Computed values

crystal, symmetry, system, method, maximum p-type thermoelectric figure of merit at 600 K (κL scaled from 300 K)
Th3PN3, R3m, "temperature: 600, bands: hse06, carriers: holes, doping: 19", "derived from AMSET without the carriers' screening of phonons (r2SCAN's bands fitted to HSE06's, with spin-orbit coupling), and from the phonons' Boltzmann equation (r2SCAN)", 0.094
Cu2InGaO4, P-3m1, -, "derived from AMSET without the carriers' screening of phonons (r2SCAN's bands fitted to HSE06's, with spin-orbit coupling), and from the phonons' Boltzmann equation (r2SCAN)", 0.123
NaInS2, R-3m, -, "derived from AMSET without the carriers' screening of phonons (r2SCAN's bands fitted to HSE06's, with spin-orbit coupling), and from the phonons' Boltzmann equation (r2SCAN)", 0.432
GaAl4Sb5, Imm2, -, "derived from AMSET without the carriers' screening of phonons (r2SCAN's bands fitted to HSE06's, with spin-orbit coupling), and from the phonons' Boltzmann equation (r2SCAN+rVV10)", 0.12
CuBe2GaS4, I-42m, -, "derived from AMSET without the carriers' screening of phonons (r2SCAN's bands fitted to HSE06's, with spin-orbit coupling), and from the phonons' Boltzmann equation (r2SCAN)", 0.082
Bi2Se3, Pnma, -, "derived from AMSET without the carriers' screening of phonons (r2SCAN's bands fitted to HSE06's, with spin-orbit coupling), and from the phonons' Boltzmann equation (r2SCAN+rVV10)", 0.58
stannite Cu2CdSiTe4, I-42m, -, "derived from AMSET without the carriers' screening of phonons (r2SCAN's bands fitted to HSE06's, with spin-orbit coupling), and from the phonons' Boltzmann equation (r2SCAN)", 0.497
LuAgSe2, P212121, -, "derived from AMSET without the carriers' screening of phonons (r2SCAN's bands fitted to HSE06's, with spin-orbit coupling), and from the phonons' Boltzmann equation (r2SCAN)", 0.285
AgInTeSe, I212121, -, "derived from AMSET without the carriers' screening of phonons (r2SCAN's bands fitted to HSE06's, with spin-orbit coupling), and from the phonons' Boltzmann equation (r2SCAN+rVV10)", 1.26
LaCuTeS, P21/c, -, "derived from AMSET without the carriers' screening of phonons (r2SCAN's bands fitted to HSE06's, with spin-orbit coupling), and from the phonons' Boltzmann equation (r2SCAN+rVV10)", 0.293
Sc3InS6, C2/c, temperature: 300, "derived from AMSET without the carriers' screening of phonons (r2SCAN's bands fitted to HSE06's, with spin-orbit coupling), and from the phonons' Boltzmann equation (r2SCAN+rVV10)", 0.264
ZnAlSbTe, Pmn21, "temperature: 600, bands: hse06, carriers: holes, doping: 19", "derived from AMSET without the carriers' screening of phonons (r2SCAN's bands fitted to HSE06's, with spin-orbit coupling), and from the phonons' Boltzmann equation (r2SCAN+rVV10)", 0.134
Hg2Zn2TeS3, C2, -, "derived from AMSET without the carriers' screening of phonons (r2SCAN's bands fitted to HSE06's, with spin-orbit coupling), and from the phonons' Boltzmann equation (r2SCAN+rVV10)", 0.572
Zn2SiSe4, I-42m, -, "derived from AMSET without the carriers' screening of phonons (r2SCAN's bands fitted to HSE06's, with spin-orbit coupling), and from the phonons' Boltzmann equation (r2SCAN+rVV10)", 0.214
Cu2CdSiSe2S2, C2, -, "derived from AMSET without the carriers' screening of phonons (r2SCAN's bands fitted to HSE06's, with spin-orbit coupling), and from the phonons' Boltzmann equation (r2SCAN)", 0.512
Cu2BeGeS4, I-42m, -, "derived from AMSET without the carriers' screening of phonons (r2SCAN's bands fitted to HSE06's, with spin-orbit coupling), and from the phonons' Boltzmann equation (r2SCAN)", 0.219
Sr2SiS4, P21, "temperature: 600, bands: hse06, carriers: holes, doping: 19", "derived from AMSET without the carriers' screening of phonons (r2SCAN's bands fitted to HSE06's, with spin-orbit coupling), and from the phonons' Boltzmann equation (r2SCAN+rVV10)", 0.276
SiAsS, P-1, -, "derived from AMSET without the carriers' screening of phonons (r2SCAN's bands fitted to HSE06's, with spin-orbit coupling), and from the phonons' Boltzmann equation (r2SCAN+rVV10)", 0.125
AgZnGaTe3, C2221, "temperature: 600, bands: hse06, carriers: holes, doping: 19", "derived from AMSET without the carriers' screening of phonons (r2SCAN's bands fitted to HSE06's, with spin-orbit coupling), and from the phonons' Boltzmann equation (r2SCAN+rVV10)", 0.61
CdSiP2, I-42d, -, "derived from AMSET without the carriers' screening of phonons (r2SCAN's bands fitted to HSE06's, with spin-orbit coupling), and from the phonons' Boltzmann equation (r2SCAN+rVV10)", 0.259
Zn4Se3S, I-42m, "temperature: 600, bands: hse06, carriers: holes, doping: 19", "derived from AMSET without the carriers' screening of phonons (r2SCAN's bands fitted to HSE06's, with spin-orbit coupling), and from the phonons' Boltzmann equation (r2SCAN+rVV10)", 0.080
Sr4TiN4, P-1, -, "derived from AMSET without the carriers' screening of phonons (r2SCAN's bands fitted to HSE06's, with spin-orbit coupling), and from the phonons' Boltzmann equation (r2SCAN+rVV10)", 0.089
Si2TeSe2, Cc, -, "derived from AMSET without the carriers' screening of phonons (r2SCAN's bands fitted to HSE06's, with spin-orbit coupling), and from the phonons' Boltzmann equation (r2SCAN+rVV10)", 0.74
Ga4GeSb2Te, I-4, "temperature: 600, bands: hse06, carriers: holes, doping: 19", "derived from AMSET without the carriers' screening of phonons (r2SCAN's bands fitted to HSE06's, with spin-orbit coupling), and from the phonons' Boltzmann equation (r2SCAN+rVV10)", 0.317